Ca2HgI4 (space group R-3m), sheet, 2 layers / r²SCAN+rVV10 / IP 6.29 eV
Li2NbF6 (space group #162), (10-10) surface plane, slab thickness = 17.1 Å / PET-MAD-S 1.6 (machine-learned potential) / γ_surf 0.38 J m-2
AgCu4Al3 (space group #156), (11-20) surface plane, slab thickness = 5.5 Å / HISS (remark: doubtful: it includes the strain energy of another functional's geometry) / γ_surf 1.14 J m-2
SnZrCl6 (space group #148), Vac_Zr× defect, 32-site supercell, all Δμ = 0 relative to the elemental phases / DFT (LDA) (remark: doubtful: it includes the strain energy of another functional's geometry) / formation enthalpy 8.79 eV
ZnHfN2 (space group #156), (11-20) surface plane, slab thickness = 8.1 Å / r²SCAN+rVV10 / γ_surf 2.01 J m-2
PdAgTl2Cl6 (space group Fm-3m) / DFT-r2SCAN / cell parameter a 10.01 Å
NaBeSb (space group #194) / DFT-HSE06 / theoretical E_gap 1.45 eV
CsRb2Au3SbAs (space group R3m) / DFT-r2SCAN / cell volume per atom 33.1 Å3/atom